{"compound": "gas-phase unimolecular decomposition of the NCO cation to CN + O⁺", "system": "parent molecule: the neutral radical of the isocyanato ligand", "method": "ωB97M-V//ωB97X-D3(BJ)", "remark": "not checked against measurements; unsure, as CCSD(T) disagrees", "D(0 K) [eV]": 8.28}
{"compound": "the gas-phase dissociation BH(PH3)⁺ → BH + PH3⁺", "method": "ωB97M-V//ωB97X-D3(BJ)", "remark": "not checked against measurements", "D(0 K) [eV]": 3.57}
{"compound": "gas-phase dissociation GaMe2(OMe)⁻ → GaMe2 + OCH3⁻", "method": "ωB97M-V//ωB97X-D3(BJ)", "remark": "not checked against measurements; the ion is at best metastable", "D(0 K) [eV]": 2.53}
{"compound": "gas-phase dissociation AlCl(OMe)⁺ → Al(OMe)⁺ + Cl", "method": "ωB97M-V//ωB97X-D3(BJ)", "remark": "not checked against measurements", "D(0 K) [eV]": 4.44}
{"compound": "gas-phase dissociation HfCp2H⁺ → HfCpH⁺ + Cp", "method": "ωB97M-V//ωB97X-D3(BJ)", "remark": "not checked against measurements", "D(0 K) [eV]": 5.45}
{"compound": "F atom loss from gas-phase WSF3⁻ to give WSF2⁻", "method": "ωB97M-V//ωB97X-D3(BJ)", "remark": "not checked against measurements", "D(0 K) [eV]": 5.49}
{"compound": "Cl atom loss from gas-phase MoCl3(NH2)⁻ to give MoCl2(NH2)⁻", "method": "ωB97M-V//ωB97X-D3(BJ)", "remark": "not checked against measurements", "D(0 K) [eV]": 4.26}
{"compound": "gas-phase fragmentation of the CrOF2⁻ anion to F⁻ and neutral CrOF", "method": "ωB97M-V//ωB97X-D3(BJ)", "remark": "not checked against measurements", "D(0 K) [eV]": 3.99}
{"compound": "the gas-phase dissociation Ga(NHMe)3⁻ → Ga(NHMe)2 + NHMe⁻", "method": "ωB97M-V//ωB97X-D3(BJ)", "remark": "not checked against measurements; the ion is at best metastable", "D(0 K) [eV]": 2.86}
{"compound": "the gas-phase dissociation WF5(SMe)⁻ → WF5⁻ + SMe", "method": "ωB97M-V//ωB97X-D3(BJ)", "remark": "not checked against measurements; far from the other functionals", "D(0 K) [eV]": 3.06}
{"compound": "the gas-phase dissociation RuClBr2⁻ → RuBr2 + Cl⁻", "method": "ωB97M-V//ωB97X-D3(BJ)", "remark": "not checked against measurements", "D(0 K) [eV]": 2.71}
{"compound": "gas-phase dissociation SnMe(NH2)⁺ → Sn(NH2) + CH3⁺", "method": "ωB97M-V//ωB97X-D3(BJ)", "remark": "not checked against measurements", "D(0 K) [eV]": 4.20}
{"compound": "gas-phase dissociation MoEtCl4⁻ → MoCl4 + C2H5⁻", "method": "ωB97M-V//ωB97X-D3(BJ)", "remark": "not checked against measurements", "D(0 K) [eV]": 4.92}
{"compound": "gas-phase dissociation CF3CF2CH3⁻ (much stretched) → CH3CFCF3⁻ + F", "system": "parent molecule: 1,1,1,2,2-pentafluoropropane", "method": "ωB97M-V//ωB97X-D3(BJ)", "remark": "not checked against measurements; the ion is at best metastable", "D(0 K) [eV]": 2.87}
{"compound": "the gas-phase dissociation NiCl2(OMe2)⁻ (in loosely held pieces) → NiCl(OMe2) + Cl⁻", "method": "ωB97M-V//ωB97X-D3(BJ)", "remark": "not checked against measurements", "D(0 K) [eV]": 2.06}
{"compound": "gas-phase dissociation TiCl4(PH3)⁺ (in loosely held pieces) → TiCl4⁺ + PH3", "method": "ωB97M-V//ωB97X-D3(BJ)", "remark": "not checked against measurements; DFT may falsely share the charge between the ion's pieces", "D(0 K) [eV]": 2.12}
{"compound": "gas-phase OH elimination from AsO(OH)⁻ yielding AsO⁻", "method": "ωB97M-V//ωB97X-D3(BJ)", "remark": "not checked against measurements", "D(0 K) [eV]": 3.55}
{"compound": "gas-phase dissociation SiMe2(OH)⁻ → SiMe(OH)⁻ + CH3", "method": "ωB97M-V//ωB97X-D3(BJ)", "remark": "not checked against measurements", "D(0 K) [eV]": 3.17}
{"compound": "the gas-phase dissociation WH2Cl⁻ → WH2⁻ + Cl", "method": "ωB97M-V//ωB97X-D3(BJ)", "remark": "not checked against measurements", "D(0 K) [eV]": 5.30}
{"compound": "gas-phase dissociation BMe2(NEt2)⁺ → BMe(NEt2) + CH3⁺", "method": "ωB97M-V//ωB97X-D3(BJ)", "remark": "not checked against measurements", "D(0 K) [eV]": 5.97}
{"compound": "Br atom loss from gas-phase CFBr2⁻ to give CFBr⁻", "method": "ωB97M-V//ωB97X-D3(BJ)", "remark": "not checked against measurements", "D(0 K) [eV]": 2.88}
{"compound": "gas-phase dissociation AsH2(iPr)⁺ → AsH(iPr) + H⁺", "method": "ωB97M-V//ωB97X-D3(BJ)", "remark": "not checked against measurements", "D(0 K) [eV]": 7.89}
{"compound": "dissociation of gas-phase GeFI3⁺ into GeFI2⁺ and I", "method": "ωB97M-V//ωB97X-D3(BJ)", "remark": "not checked against measurements", "D(0 K) [eV]": 0.89}
{"compound": "gas-phase dissociation Al(O2CH)⁻ (rearranged) → Al⁻ + O2CH", "method": "ωB97M-V//ωB97X-D3(BJ)", "remark": "not checked against measurements; the ion is at best metastable", "D(0 K) [eV]": 5.16}
{"compound": "the gas-phase dissociation Zr(MeCp)Me(OMe)⁻ → Zr(MeCp)Me + OCH3⁻", "method": "ωB97M-V//ωB97X-D3(BJ)", "remark": "not checked against measurements", "D(0 K) [eV]": 3.83}
{"compound": "the gas-phase dissociation Mo(C6H6)(CO)3⁺ → Mo(CO)3⁺ + C6H6", "method": "ωB97M-V//ωB97X-D3(BJ)", "remark": "not checked against measurements", "D(0 K) [eV]": 3.40}
{"compound": "gas-phase dissociation SeH(NMe2)⁻ (in loosely held pieces) → Se(NMe2) + H⁻", "method": "ωB97M-V//ωB97X-D3(BJ)", "remark": "not checked against measurements", "D(0 K) [eV]": 2.42}
{"compound": "the gas-phase dissociation CHFBr2⁺ (rearranged) → CFBr2 + H⁺", "method": "ωB97M-V//ωB97X-D3(BJ)", "remark": "not checked against measurements", "D(0 K) [eV]": 7.27}
{"compound": "gas-phase reaction Si(SiCl3)⁻ → Si⁻ + SiCl3", "method": "ωB97M-V//ωB97X-D3(BJ)", "remark": "not checked against measurements", "D(0 K) [eV]": 3.87}
{"compound": "dissociation of gas-phase ZrCl3Br⁺ into ZrCl2Br⁺ and Cl", "method": "ωB97M-V//ωB97X-D3(BJ)", "remark": "not checked against measurements", "D(0 K) [eV]": 1.91}
{"compound": "H atom loss from gas-phase FeH2(CO)2⁻ to give FeH(CO)2⁻", "method": "ωB97M-V//ωB97X-D3(BJ)", "remark": "not checked against measurements; unsure, as CCSD(T) disagrees; spin-contaminated", "D(0 K) [eV]": 2.44}
{"compound": "gas-phase dissociation AlCl3(NH3)⁻ → AlCl2(NH3)⁻ (as loosely held pieces) + Cl", "method": "ωB97M-V//ωB97X-D3(BJ)", "remark": "not checked against measurements", "D(0 K) [eV]": 4.13}